Sr2NiAuP2 [P-6m2]
functional: DFT-HSE06
bulk modulus B: 75 GPa